crystal & case & functional & remark & Ti 2p3/2 binding energy shift relative to the substrate peak [eV] & Ti 2p3/2 XPS shift due to initial-state effects, measured from the substrate's own peak [eV] & relaxation contribution to the Ti 2p3/2 chemical shift with respect to the substrate peak [eV] \\
\hline
TiN(100) (clean surface) & surface Ti atom (bonded to 5 N and H; 0.1 Å below the adsorbate-free surface's top heavy atom) beside the adsorbed product of the step SiH2(NEt2)2 → SiH2(NEt2)* + NEt2*, surface coverage 0.86 nm⁻² & r2SCAN ΔSCF on r2SCAN+rVV10 geometries & its lab check passed, but had no case like this; the program warned about the relaxation's electronic state; the product may have lower forms & -0.12 & -0.08 & -0.04 \\